DFT results

hexagonal Ca₂Mg₃Zn₃Ge₃ [P6̄2m, hexagonal] | r2SCAN meta-GGA | unscreened Drude plasma energy 2.77 eV | minimum unscreened plasma energy over polarizations 2.14 eV | lowest plasmon energy 13.03 eV | solar absorptance of an opaque sample 53 % | daylight transmission at 10 nm thickness 22 % | spectral extent of optical hyperbolicity 0.00 eV
La2Pd4AgAs3 [P-4m2] | r2SCAN meta-GGA | unscreened Drude plasma energy 3.43 eV | minimum unscreened plasma energy over polarizations 2.30 eV | lowest plasmon energy 12.86 eV | solar absorptance of an opaque sample 50 % | daylight transmission at 10 nm thickness 33 % | spectral extent of optical hyperbolicity 0.00 eV
tetragonal Ba₂IrCuN [P4/mmm, tetragonal] | r²SCAN+rVV10 | unscreened Drude plasma energy 4.30 eV | minimum unscreened plasma energy over polarizations 3.34 eV | lowest plasmon energy 10.97 eV | onset of interband transitions 0.68 eV | −ε′/ε″ (633 nm) 0.06 | solar absorptance of an opaque sample 52 %
tetragonal Pd₅HgP [P4/mmm, tetragonal] | r2SCAN meta-GGA | unscreened Drude plasma energy 4.81 eV | minimum unscreened plasma energy over polarizations 4.73 eV | −ε′/ε″ (633 nm) 0.20 | solar absorptance of an opaque sample 39 % | daylight transmission at 10 nm thickness 23 % | spectral extent of optical hyperbolicity 0.00 eV
orthorhombic BaAuZn₂Al [Imm2, orthorhombic] | r2SCAN meta-GGA | unscreened Drude plasma energy 4.62 eV | minimum unscreened plasma energy over polarizations 4.06 eV | lowest plasmon energy 9.87 eV | −ε′/ε″ (633 nm) 0.46 | solar absorptance of an opaque sample 35 % | daylight transmission at 10 nm thickness 26 %
rhombohedral Sc₃Ni₈Zn [R3m, rhombohedral] | r2SCAN meta-GGA | unscreened Drude plasma energy 3.17 eV | lowest plasmon energy 11.78 eV | −ε′/ε″ (633 nm) 0.57 | solar absorptance of an opaque sample 36 % | daylight transmission at 10 nm thickness 25 % | spectral extent of optical hyperbolicity 0.00 eV
trigonal LaYPt₂Ga₂ [P3̄m1, trigonal] | r2SCAN meta-GGA | unscreened Drude plasma energy 4.26 eV | minimum unscreened plasma energy over polarizations 4.10 eV | lowest plasmon energy 12.89 eV | −ε′/ε″ (633 nm) 0.44 | solar absorptance of an opaque sample 42 % | daylight transmission at 10 nm thickness 44 %
tetragonal SmCu₂Ge₂ [I4/mmm, tetragonal] | r2SCAN meta-GGA | unscreened Drude plasma energy 5.09 eV | lowest plasmon energy 15.78 eV | −ε′/ε″ (633 nm) 0.06 | solar absorptance of an opaque sample 45 % | daylight transmission at 10 nm thickness 30 % | spectral extent of optical hyperbolicity 0.00 eV
tetragonal MgAg₃Zn₂ [P4/mmm, tetragonal] | r2SCAN meta-GGA | unscreened Drude plasma energy 8.50 eV | minimum unscreened plasma energy over polarizations 7.50 eV | lowest plasmon energy 7.52 eV | −ε′/ε″ (633 nm) 2.0 | solar absorptance of an opaque sample 19 % | daylight transmission at 10 nm thickness 39 %
CoN [F-43m] | r2SCAN meta-GGA | unscreened Drude plasma energy 4.87 eV | lowest plasmon energy 9.88 eV | −ε′/ε″ (633 nm) 0.54 | solar absorptance of an opaque sample 32 % | daylight transmission at 10 nm thickness 19 % | ⟨ε2^inter⟩ (800–2500 nm) 49
tetragonal Sr₂MgPd₄As₃ [P4̄m2, tetragonal] | r2SCAN meta-GGA | unscreened Drude plasma energy 3.73 eV | minimum unscreened plasma energy over polarizations 3.15 eV | lowest plasmon energy 13.14 eV | −ε′/ε″ (633 nm) 0.41 | solar absorptance of an opaque sample 46 % | daylight transmission at 10 nm thickness 47 %
trigonal ZrNb₃In₂C₂ [P3m1, trigonal] | r2SCAN meta-GGA | unscreened Drude plasma energy 3.25 eV | minimum unscreened plasma energy over polarizations 2.48 eV | lowest plasmon energy 17.12 eV | solar absorptance of an opaque sample 47 % | daylight transmission at 10 nm thickness 23 % | spectral extent of optical hyperbolicity 0.00 eV